First-principles data

Calculations on As3 Ca1 (P-1) with PBEsol with spin-orbit coupling yield an E_inv (PBEsol, negative for inverted bands) of -0.59 eV.